Simulation summary

formula  symmetry  case  theory  remark  result
normal Si-Si bond near the interface between SiO2 and Si0.75Ge0.25(001) strained to the Si lattice constant  -  1.6 angstroms inside the Si0.75Ge0.25 from interface 1, at a site with 1 O and 3 Si bonds  hybrid DFT (HSE06)  one site in one model  net spin moment (charge state +1) 1 μB; shortest distance across the vacancy, Si-Si (charge state +1) 2.71 Å; largest Hirshfeld spin of one atom, on Si (charge state +1) 0.40 μB
single Ru impurity atom in glassy SiOₓ with x = 1.5  -  averaged over cells with only the lowest-energy site of each counted  DFT (r2SCAN)  not checked against measurements; the glass is a bond-switching model; inside a band  transition level above valence band (+2/+1) -0.37 eV
iridium dioxide  P4_2/mnm  migration of the H interstitial, H in 1-fold O coordination at the rate-determining saddle point for three-dimensional diffusion  DFT (r2SCAN)  rough, from a coarse k-mesh  relaxation volume 4.4 Å³
WOCl4 adsorbed on Cl-terminated Si(100)-(2×1) with one Cl per dimer atom  -  adsorbed as the whole molecule, 0.85 per square nanometre  r²SCAN+rVV10  -  deformation energy of the surface 0.02 eV; deformation energy of the adsorbate 0.01 eV; interaction energy of the deformed adsorbate and surface -0.49 eV; nonlocal dispersion term of the adsorption energy -0.34 eV; zero-point energy change on adsorption 0.01 eV; highest harmonic wavenumber of the adsorbate 1061 cm-1
gas-phase addition Ta((CH3)3CN)(N(CH3)2)3 + SiH4 → TaH(SiH3NC(CH3)3)(N(CH3)2)3  -  -  transition-state theory with Eckart tunneling on ωB97M-V//ωB97X-D3(BJ)  not checked against measurements; may be far slower at low pressure  log10 of the rate constant in cm³ molecule⁻¹ s⁻¹ (100 °C, high-pressure limit) -21.1; log10 of the rate constant in cm³ molecule⁻¹ s⁻¹ (200 °C, high-pressure limit) -19.6; log10 of the rate constant in cm³ molecule⁻¹ s⁻¹ (300 °C, high-pressure limit) -18.6; log10 of the rate constant in cm³ molecule⁻¹ s⁻¹ (400 °C, high-pressure limit) -17.9
SiH2I2 adsorbed on Si0.5Ge0.5(100)-(2×1), with one H on each dimer atom  -  coverage 0.82 per nm², intact  r²SCAN+rVV10  one random arrangement of the alloy  shortest nonbonded distance from adsorbate Si to surface H 2.74 Å; largest change in I-Si bond length on adsorption 0.011 Å; largest change in Si-H bond length on adsorption 0.004 Å
amorphous SiO2 after drying, with exposed, strained Si and a free OH coverage of 1.4 per nm²  -  reaction O-H* + RuO4 → O-RuO3(OH)*, lateral cell area 1.45 nm², under 10 Pa of gas  transition-state theory on r²SCAN+rVV10  this method missed its lab check on sticking probabilities; one patch of a glass that a learned potential made; the product can fall back, so it assumes a further step that takes 1 s; the slab has a lower form; with estimated vibrations  log10 of the net rate per site in s⁻¹, ignoring competing reactions (150 °C) -18.6; log10 of the net rate per site in s⁻¹, ignoring competing reactions (250 °C) -17.5; log10 of the net rate per site in s⁻¹, ignoring competing reactions (350 °C) -16.8; log10 of the net rate per site in s⁻¹, ignoring competing reactions (450 °C) -16.2
the gas-phase dissociative electron attachment e⁻ + SiH2(SMe) → SiH(SMe)⁻ + H  -  -  ωB97M-V//ωB97X-D3(BJ)  not checked against measurements  thermochemical threshold energy at 0 K 1.50 eV
wet-etch step in which aqueous HF2⁻ breaks the Ge-Si bond of the SiGe cluster model GeH3-SiH3  -  direct mechanism with no adduct intermediate, 3 additional explicit waters, etchant concentration 1 mol/L  LC-ωPBE-D3(BJ)/SMD//B3LYP-D4  this method missed its lab check; ωB97M-V's barriers for Ge and SiGe are far above those from measured etch rates  Gibbs energy barrier at 25 °C (largest rise from the reactants or any minimum reached first) 175.8 kJ/mol; log10 of the Eyring rate per bond in s⁻¹ (25 °C, 1 mol/L of etchant) -18.0
monoclinic zirconium dioxide  -  oxygen divacancy, charge -1, spin 1/2, on the O site with 4 Zr at a mean 2.21 Å and the O site with 4 Zr at a mean 2.21 Å, about Ci symmetry, nucleus: Zr with 6 O at 2.05 to 2.26 Å, 3.46 Å from the atom with the most spin, mean of 2 alike  hybrid DFT (HSE06)  hardly checked against measurements for such a metal; much of the isotropic part may be the PAW potential's error; the isotropic part is numerically unsure by about 3 MHz; the orbital term is left out, and may be large; the isotropic part lacks core polarization  isotropic ⁹¹Zr hyperfine coupling a -1.21 MHz
reaction C6H6* → cyclo[CCHCHCHCHCH]* + H* on N/Ti-terminated TiN(100)  -  -  harmonic transition-state theory on RPBE//rev-vdW-DF2  the reactant is unbound in this method, so this means little  log10 of the forward rate constant in s⁻¹ (200 °C) -0.1; log10 of the forward rate constant in s⁻¹ (300 °C) 2.1; log10 of the forward rate constant in s⁻¹ (400 °C) 3.6
isolated Ne⁰–Ag⁰ atom pair  -  lowest-energy state found, zero impact parameter, as a function of c.m. collision energy  scalar-relativistic MP2  not checked against measurements  distance of closest approach (at 1 eV) 2.046 Å; distance of closest approach (at 3 eV) 1.751 Å; distance of closest approach (at 10 eV) 1.462 Å; distance of closest approach (at 30 eV) 1.217 Å; distance of closest approach (at 100 eV) 0.946 Å; distance of closest approach (at 300 eV) 0.706 Å